amorphous In-Zn mixed oxide with a molar In-to-Zn ratio of 2:1, O atom (neighbours Zn at 1.97 Å (which has 4 O), In at 2.16 Å (7 O), In at 2.18 Å (5 O), In at 2.21 Å (5 O); 2.51 Å from the defect) at interstitial H (charge -1; as H on metal; nearest metals In at 1.9 Å, In at 1.9 Å, In at 3.0 Å, In at 3.1 Å and In at 3.4 Å)
functional: r²SCAN ΔSCF
remark: not checked against measurements; a learned potential made the glass; the structure isn't a minimum in HSE06; usually not the lowest form at this charge; without the cell's charged background, about 0.2 eV higher per unit of positive charge
core-electron binding energy shift ΔCEBE of O 1s from the O mean in the defect-free film: -0.56 eV

Al2O3/cation-terminated In0.5Ga0.5As(001), O atom (bonded to 3 Al at 1.76 to 1.95 Å; 2.6 Å from the defect's centre; 5.6 Å into the amorphous Al2O3 from the interface) at an O vacancy (charge 0; 4.5 Å into the amorphous Al2O3 from the interface) in a stack
functional: HSE06 ΔSCF
remark: atoms' shifts narrowly missed their lab check; one small model of the interface; the alloy is an ordered stand-in
O 1s binding energy shift relative to the average inside the defect-free amorphous Al2O3: -0.95 eV

α-cristobalite SiO2(101) surface with 4.9 single silanol groups per nm², O atom (in C8H21HfN2O2; bonded to H and C; accepting 2 H bonds from O, donating an H bond to O) of the adsorbed product of the step O-Hf(NEtMe)3* + glycol → O-Hf(NEtMe)2(OCH2CH2OH)* + HNEtMe (earlier: Hf(NEtMe)4 binds at O-H and loses NEtMe as HNEtMe), 0.61 nm⁻² coverage
functional: HSE06 ΔSCF on r²SCAN+rVV10 geometries
remark: not checked against measurements; the product may have lower forms
core-level O 1s binding-energy shift (relative to O bonded to H and C in gaseous glycol, the mean over its unlike such atoms): 0.20 eV

HfO2/SiO2/Si(001), O atom (bonded to 2 Si at 1.63 to 1.64 Å with an angle of 158°; 2.6 Å from the defect's centre; 0.1 Å into the Si from the Si/SiO2 interface at the channel's upper face) at interstitial H (charge 0; spin moment 1 μB; 0.2 Å into the Si from the Si/SiO2 interface at the channel's upper face) in a stack
functional: r²SCAN ΔSCF on HSE06 geometries
remark: atoms' shifts narrowly missed their lab check; one small model of the interface; the mean of any spin-split line; includes this model's interface dipole
O 1s core-level shift relative to the mean binding energy inside the defect-free amorphous SiO2 on the channel's upper face: -0.84 eV

amorphous InGaZnO4 with a low mass density of 4.75 g cm⁻³, O atom (neighbours In at 2.13 Å (which has 4 O), In at 2.13 Å (5 O), Zn at 2.17 Å (4 O), In at 2.27 Å (5 O); 2.28 Å from the defect) at an O vacancy (charge +2; the missing O was bonded to 3 In and 1 Ga; nearest metals In at 2.4 Å, In at 2.6 Å, Ga at 2.7 Å, In at 3.0 Å and Zn at 3.6 Å)
functional: r²SCAN ΔSCF
remark: not checked against measurements; a learned potential made the glass; the structure isn't a minimum in HSE06; includes a lasting rearrangement of the glass; without the cell's charged background, about 0.2 eV higher per unit of positive charge
core-electron binding energy shift ΔCEBE of O 1s from the O mean in the defect-free film: 0.27 eV

hydroxylated anatase TiO2(001) slab with 4.7 terminally bound OH per nm² of surface, O atom (in C9H21O6Ti; bonded to 2 O) of the adsorbed product of the step O-Ti(OiPr)3* + O3 → O-Ti(OiPr)2(OCMe2-OOOH)* (earlier: Ti(OiPr)4 binds at O-H and loses OiPr as iPrOH), 0.78 nm⁻² coverage
functional: PBEsol ΔSCF on r²SCAN+rVV10 geometries
remark: not checked against measurements; the real surface's full reconstruction is left out; the product may have lower forms; less sure, as electrons probably drifted into a level that the hole pulls down
core-level O 1s binding-energy shift (relative to O bonded to 2 O in gaseous O3): -7.42 eV

amorphous In-Zn mixed oxide with a molar In-to-Zn ratio of 1:3, O atom (neighbours Zn at 1.95 Å (which has 4 O), Zn at 1.98 Å (4 O), In at 2.19 Å (6 O), Zn at 2.30 Å (4 O); 2.65 Å from the defect) at interstitial H (charge -1; as H on metal; nearest metals Zn at 1.6 Å, Zn at 1.8 Å, Zn at 1.8 Å, Zn at 2.5 Å and Zn at 3.3 Å)
functional: r²SCAN ΔSCF
remark: not checked against measurements; a learned potential made the glass; usually not the lowest form at this charge; without the cell's charged background, about 0.2 eV higher per unit of positive charge
core-electron binding energy shift ΔCEBE of O 1s from the O mean in the defect-free film: -0.73 eV

amorphous SiO2 on rutile SnO2(101), O atom (bonded to 2 Si at 1.59 to 1.60 Å with an angle of 142°; 5.5 Å into the amorphous SiO2 from the interface) in a stack
functional: r²SCAN ΔSCF on HSE06 geometries
remark: atoms' shifts narrowly missed their lab check; one small model of the interface; includes this model's interface dipole
core-level O 1s binding-energy shift (relative to the mean line inside the rutile SnO2): 0.95 eV

a-InGaZnO (In:Ga:Zn = 3:1:1), O atom (neighbours In at 2.14 Å (which has 6 O), In at 2.19 Å (6 O), In at 2.21 Å (6 O), In at 2.35 Å (5 O); 3.03 Å from the defect) at interstitial H (charge -1; as H on metal; nearest metals In at 1.7 Å, In at 2.1 Å, In at 3.1 Å, In at 3.5 Å and Ga at 4.0 Å)
functional: r²SCAN ΔSCF
remark: not checked against measurements; a learned potential made the glass; usually not the lowest form at this charge; includes a lasting rearrangement of the glass; without the cell's charged background, about 0.2 eV higher per unit of positive charge
core-electron binding energy shift ΔCEBE of O 1s from the O mean in the defect-free film: -0.63 eV

a-InGaZnO (In:Ga:Zn = 1:3:2), O atom (neighbours Ga at 1.80 Å (which has 4 O), In at 2.05 Å (5 O), Zn at 2.18 Å (5 O); 2.7 Å from the defect) at interstitial H (charge -1; as H on metal; nearest metals Zn at 1.6 Å, Ga at 1.8 Å, Zn at 2.8 Å, Zn at 2.9 Å and Ga at 2.9 Å)
functional: LAK ΔSCF on r²SCAN geometries
remark: not checked against measurements; a learned potential made the glass; usually not the lowest form at this charge; without the cell's charged background, about 0.2 eV higher per unit of positive charge
core-electron binding energy shift ΔCEBE of O 1s from the O mean in the defect-free film: -0.70 eV

clean NiSi(010) (Pnma setting, b the shortest axis), O atom (bonded to N, and to Si of the surface) of intact adsorbed Co(CO)3(NO), 0.89 nm⁻² coverage
functional: PBEsol ΔSCF on r²SCAN+rVV10 geometries
remark: not checked against measurements; the thin slab distorts; the surface is metastable, as it has a lower form; partly dissociated, with a bond stretched by over 18%; a bond of the surface opens
BE(O 1s) + Φ(adsorbate-free surface) − BE(O 1s, O bonded to N in Co(CO)3(NO) gas): -4.42 eV

SiO2 on Si(001) (model 2), O atom (bonded to 2 Si at 1.62 to 1.64 Å with an angle of 145°; 4.3 Å from the defect's centre; 0.9 Å into the amorphous SiO2 from the interface) at an O vacancy (charge 0; 0.9 Å into the Si from the interface) in a stack
functional: r²SCAN ΔSCF on HSE06 geometries
remark: atoms' shifts narrowly missed their lab check; one small model of the interface
O 1s binding energy shift relative to the average inside the defect-free amorphous SiO2: -0.46 eV